Calculated properties

[evGW0@PBEsol] monoclinic CaMg2Hg3O6 (C2/m, no. 12): theoretical band gap Eg = 3.54 eV